First-principles data

Y2Pd3GaGe4 (space group P-4m2) by DFT (r2SCAN) => interband part of Im ε(ω) at a photon energy of 0.5 eV 48, interband part of Im ε(ω) at a photon energy of 0.75 eV 40, interband part of Im ε(ω) at a photon energy of 1 eV 28, interband part of Im ε(ω) at a photon energy of 1.25 eV 22, interband part of Im ε(ω) at a photon energy of 1.5 eV 22, interband part of Im ε(ω) at a photon energy of 2 eV 19
V4Mo5Cr (space group P4/mmm) by DFT (r2SCAN) => interband part of Im ε(ω) at a photon energy of 0.5 eV 56, interband part of Im ε(ω) at a photon energy of 0.75 eV 35, interband part of Im ε(ω) at a photon energy of 1 eV 37, interband part of Im ε(ω) at a photon energy of 1.25 eV 37, interband part of Im ε(ω) at a photon energy of 1.5 eV 33, interband part of Im ε(ω) at a photon energy of 2 eV 28